First-principles data

1T-vanadium(IV) selenide, point defect Sc<sub>V</sub>, 1 in every 9 substituted
functional: HSE06+D3(BJ)
remark: doubtful: it includes the strain energy of another functional's geometry
substitution energy: -2.0 eV